| compound | symmetry | functional | result |
|---|---|---|---|
| NaHgCl3 | Pnma | r²SCAN+rVV10 | calculated bandgap energy 3.05 eV |
| rhombohedral ScBO | R-3m, no. 166 | r2SCAN | ΔEf -2.15 eV atom⁻¹ |